At the r²SCAN shifted to the HSE06 gap level, AgRhF6 (space group P-1) shows a refractive index n for 589 nm light polarised at 21° to the c axis of 1.61, a real part of the refractive index at 589 nm with the electric field 21° off the a axis of 3.30 and a principal refractive index at 589 nm approximately along b* of 2.22.
According to r²SCAN+rVV10, BaCa3Pt intermetallic (space group Pmn21) has a mean Bader charge on barium atoms of 0.80 e, a mean Bader charge on calcium atoms of 0.73 e and a mean Bader charge on platinum atoms of -2.98 e.
At the r²SCAN+U level, RaSrCrAmO6 (space group C2/c) shows an electron effective mass along a of 1.8 mₑ, a m_e* along b of 2.0 mₑ and an electron effective mass along the c axis of 4.9 mₑ.
According to r²SCAN+rVV10, C8H10FeO4 (space group P-1) has an O 2p PDOS per atom integrated over occupied states of 4.7 and an occupied O 2p band center relative to the valence band maximum of -5.93 eV.
At the r2SCAN level, Ti13Bi3 intermetallic (space group Amm2) shows a ⟨V_Bader⟩(Ti) of 16.3 Å^3 and a ⟨V_Bader⟩(Bi) of 30.1 Å^3.
According to r2SCAN, Nb6Mo5Mn intermetallic (space group Immm) (remark: metallic, and in good metals electrons carry most of the heat) has a bulk modulus divided by modulus of rigidity of 2.44, a longitudinal sound velocity v_L of 5.70 km s⁻¹, a shear sound velocity of 2.93 km s⁻¹, an average sound velocity of 3.28 km s⁻¹, a T_Debye of 384 K and an amorphous limit of the lattice thermal conductivity of 0.99 W m-1 K-1.
According to r2SCAN, the yttrium titanium oxide Y2Ti4O11 (space group C2/c) has an energy spacing of the two uppermost valence bands of 0.00 eV.
According to r²SCAN+rVV10, the titanium tantalum selenide TiTaSe4 (space group C2/m) has a reflectance at a wavelength of 450 nm of 22 %, a reflectance at a wavelength of 550 nm of 33 %, a reflectance at a wavelength of 633 nm of 43 % and a reflectance at a wavelength of 650 nm of 44 %.
At the r2SCAN level, TaNb12Pt3 intermetallic (space group Pmmm) shows an elastic tensor component C11 of 377 GPa, an elastic tensor component C12 of 126 GPa, an elastic tensor component C13 of 125 GPa, an elastic tensor component C22 of 382 GPa, an elastic tensor component C23 of 120 GPa and an elastic tensor component C33 of 375 GPa.
According to HSE06, Li2GeF6 (lithium hexafluorogermanate) (space group P321) has a computed direct band gap of 9.10 eV and a computed band gap with SOC of 9.09 eV.
According to r2SCAN, CuAuZn2 intermetallic (space group Pmmn) has a ħω_p (intraband, unscreened) of 8.73 eV, a minimum principal-axis bare plasma energy ħω_p,min of 8.47 eV, a lowest volume plasmon energy E_p of 12.51 eV, a quasi-static Q_LSPR (−ε_1/ε_2) at 633 nm of 2.0, a solar-weighted absorptance of an optically thick sample of 19 % and a light transmittance τ_v of a 10 nm layer of 43 %.
At the r²SCAN+U level, FeCO3 (ferrous carbonate) (space group C2/c) shows a calculated density of 3.93 g/cm^3. Measurements on FeCO3 (calcite type, R-3c) find a density of 3.96 g/cm³.